{"formula": "CoTeSeCl", "sg": "C2/m", "xc": "r²SCAN+rVV10", "Q_LSP (−ε′/ε″) at 1064 nm": 0.00}
{"formula": "chalcopyrite TlCuS2", "xc": "r²SCAN+rVV10", "Q_LSP (−ε′/ε″) at 1064 nm": 0.00, "reflectance (1064 nm) [%]": 45, "visible light transmittance of a film 10 nm thick [%]": 52, "reflectivity difference ΔR between polarisations at λ = 1064 nm [points]": 1}